{"formula": "OH-terminated α-cristobalite SiO2(101) bearing 4.9 single Si–OH groups per square nanometer", "case": "C atom (in C9H23HfN3; bonded to 2 H, N and C; one of 2 alike) of the adsorbed product of the step O-Hf(NEtMe)3* + H → O-Hf(NEtMe)2(NMeCHMe)* + H2 (earlier: Hf(NEtMe)4 binds at O-H and loses NEtMe as HNEtMe), θ = 0.61 nm⁻²", "xc": "HSE06 ΔSCF on r2SCAN+rVV10 geometries", "remark": "its lab check passed, but had no case like this; the product may have lower forms", "C 1s XPS binding energy referred to the vacuum level of the surface before adsorption and calibrated to a single measured peak [eV]": 290.54}